DFT results

Crystal  System  Method  Remark  Energy change on ligand uptake [eV]
(100) HfF$_{4}$  reaction Hf(NMe2)3* + F* + Ga(NMe2)3(g) → Hf(NMe2)4* + GaF(NMe2)2(g) at a top Hf atom (originally bonded to 6 F), A = 1.52 nm² per surface cell  ωB97M-V//r²SCAN+rVV10  not checked against measurements; a state may be metastable  0.16